Q: What does HSE06 give for InGa2N3 (Cmc21)?
A: The theoretical minimum vertical gap between the valence and conduction bands is 2.19 eV, the density is 6.52 g/cm³ and the formation energy with respect to competing phases is 38 meV per atom.

Q: What does r2SCAN give for Ca2MnN3 (Cmce)?
A: The formation energy is -0.98 eV per atom.

Q: What does r2SCAN give for γ2-Mn5Al8 (R3m)?
A: The bulk modulus K is 87 GPa.

Q: What does DD-RSH-CAM with spin-orbit coupling give for ZnAlPS (R3m)?
A: The theoretical band-gap energy is 3.31 eV.

Q: What does PBE0 give for SiP4O12 (Pbcn)?
A: The electronic band gap at the PBE0 level is 8.41 eV.

Task: estimate the HSE06 result for chalcopyrite CuBS2 (temperature: 300).
Answer: κL along c at room temperature (HSE06, phonon BTE) 12.04 W m-1 K-1

Q: What does r2SCAN give for CsAsCl4 (Pbcm)?
A: The density is 2.85 g/cm³, the formation energy with respect to competing phases is 36 meV per atom and the crystal binding energy relative to isolated atoms is 2.78 eV per atom.

Task: estimate the r2SCAN result for HgPt2S3 (P-3m1).
Answer: net magnetic moment μ 0.00 Bohr magnetons per atom